Compound	Symmetry	Functional	Heat of formation [eV per atom]
Zn2In2O5	P63/mmc	PBEsol+D3	-1.66